First-principles data

Q: What does DFT-PBEsol give for the band of the rock of CH3 bonded to Si (mixed with the antisymmetric Si-C stretch of CH3 bonded to Si; the 2nd highest in wavenumber of 3 such; 2 modes per cell) at the reacting site before the step O-SiMe3* + WF6 → O-WF5* + SiMe3F (earlier: SiMe3(NMe2) binds at O-H and loses NMe2 as HNMe2) on α-cristobalite SiO2(101) with 4.9 single silanols per nm² (1.6 nm² cell) (remark: not checked against measurements)?
A: The IR band intensity per simulation cell (electric field along the surface normal) is 0.3 km/mol.

Q: What does hybrid DFT (HSE06) give for a F–Y defect pair (FO–YHf) in monoclinic hafnium(IV) oxide (P2<sub>1</sub>/c) (charge +1, spin 1/2, on the O site with 3 Hf at a mean 2.08 Å, about C1 symmetry, nucleus: Hf with 7 O at 2.04 to 2.24 Å, 2.15 Å from the atom with the most spin) (remark: the isotropic part lacks core polarization)?
A: The isotropic hyperfine coupling constant of ¹⁷⁷Hf is -17.0 MHz and the dipolar ¹⁷⁷Hf hyperfine coupling constant T (A∥ = a<sub>iso</sub> + 2T) is -0.73 MHz.

Q: What does HSE06 ΔSCF on r²SCAN geometries give for Ta on W's site next to interstitial H in 2H-WSe2 (P63/mmc) (2H polytype, at the measured lattice, charge 0, atom: Ta with 1 H at 1.98 Å, 6 Se at 2.55 to 2.59 Å and 2 W at 3.27 Å, part of the defect) (remark: such values missed their lab check, which had only other elements; the frozen core may make Ta's shifts 10 to 20% too large)?
A: The Ta 4f core-level binding energy shift relative to substitutional Ta on the W site in charge state -1 is 0.69 eV.

Task: estimate the RPBE//rev-vdW-DF2 result for the surface reaction Mo(CO)<sub>2</sub>_ads → Mo(CO)_ads + CO_ads on Mo<sub>5</sub>Si<sub>3</sub>(110), Si termination (remark: only an estimate, as no saddle converged).
Answer: activation energy from the adsorbed reactant 0.78 eV

Task: estimate the HSE06 on r²SCAN geometries result for a Zn atom (bonded to 4 O; 3.88 Å from the defect) at an O vacancy (charge 0; the missing O was bonded to 1 Ga and 2 Zn; nearest metals Ga at 1.5 Å, Zn at 1.5 Å, Zn at 1.8 Å, Ga at 3.1 Å and Zn at 3.2 Å) in amorphous gallium zinc oxide with an atomic Ga:Zn ratio of 1:5 (remark: such values missed their lab check; a learned potential made the glass).
Answer: ⁶⁷Zn quadrupole coupling C_Q (eQV_zz/h) 25.7 MHz

Q: What does ωB97M-V//ωB97X-D3(BJ) give for vapor-phase CH<sub>3</sub>OH addition to VOCl<sub>3</sub> producing V(CH<sub>3</sub>O)(OH)Cl<sub>3</sub> (remark: not checked against measurements)?
A: The enthalpy change from reactants to products at 298 K is 45.8 kJ/mol, the reaction Gibbs energy Δ<sub>r</sub>G at 100 °C and 1 bar is 106.5 kJ/mol, the reaction Gibbs energy Δ<sub>r</sub>G at 200 °C and 1 bar is 123.1 kJ/mol, the reaction Gibbs energy Δ<sub>r</sub>G at 300 °C and 1 bar is 139.4 kJ/mol and the reaction Gibbs energy Δ<sub>r</sub>G at 400 °C and 1 bar is 155.6 kJ/mol.

Task: estimate the LAK on r²SCAN geometries result for a Ga atom (bonded to 4 O; 3.35 Å from the defect) at interstitial H (charge -1; as H on metal; nearest metals Ga at 1.5 Å, Ga at 2.7 Å, Ga at 2.9 Å, In at 3.2 Å and Ga at 3.3 Å) in amorphous indium gallium oxide with an atomic In:Ga ratio of 1:5 (remark: such values missed their lab check; a learned potential made the glass; usually not the lowest form at this charge; includes a lasting rearrangement of the glass).
Answer: ⁷¹Ga NMR quadrupolar coupling parameter C_Q 33.9 MHz

Q: What does B3LYP-D4/C-PCM give for the second transition state in the aqueous cleavage of the Ge-O bond of Ge(OH)F2-OSiH3 (a cluster model of SiGe's oxide) by acid hydrolysis with H3O⁺ (3 further explicit waters, etchant at 1 mol/L, associative path; at this point: 2 H transfers)?
A: The distance between the central Ge and the leaving O is 1.769 Å and the absolute value of the imaginary frequency is 621 1/cm.

Q: What does RPBE//r²SCAN+rVV10 give for the ligand transfer F* + BBr3 → Br* + BFBr2, which hands Br to a top Li atom (originally bonded to 5 F) on (100) LiF surface (1.18 nm² cell) (remark: r2SCAN+rVV10 missed its lab check on barriers; a lower path may exist; a more strongly bound state lies off this path; the saddle may be that of another motion)?
A: The effective barrier including desorption, defined as the largest rise from any state to a later state is 0.52 eV.

Q: What does hybrid DFT (HSE06) give for a Ge vacancy near the interface of SiO2 on relaxed Si0.25Ge0.75(001) (4.7 Å into the Si0.25Ge0.75 from interface 2, at a site bonded to 3 Ge + 1 Si) (remark: one site in one model; the carrier is trapped on other atoms nearby; this method missed its lab check)?
A: The isotropic 73Ge hyperfine parameter at the most spin-polarized atom in charge state +1 is -127.2 MHz.

Q: What does r²SCAN-D4/SMD//B3LYP-D4 give for the aqueous cleavage of the Si-Si bond of SiH2-Si on an edge of a ten-atom cage cut from silicon and capped with H, as on a (100) face (a cluster model of silicon) by OH⁻ with N(CH3)4⁺ (3 further explicit waters, etchant at 1 mol/L, its parts already together, associative path) (remark: this method missed its lab check; no saddle was found, so a constrained structure stands in for it)?
A: The G<sub>rel</sub> of the second TS (Si–Si bond rupture, 25 °C, zero at the isolated reactants) is 45.1 kJ/mol.

Q: What does r²SCAN ΔSCF on r²SCAN+rVV10 geometries give for a surface Zr atom (bonded to 6 O, and to N of the adsorbate; 1.6 Å below the adsorbate-free surface's top heavy atom) beside intact adsorbed SiH2(NHtBu)2 on hydroxylated monoclinic ZrO<sub>2</sub> (-111) facet with 4.5 μ-OH groups per nm² (coverage 0.75 per nm²) (remark: its lab check passed, but had no case like this; its calibration, in a metal, may not carry over; a bond of the surface opens; less sure for a transition metal in a compound)?
A: The Zr 3d5/2 BE (vs. E<sub>vac</sub> of the adsorbate-free surface, one-point calibration to experiment) is 185.91 eV.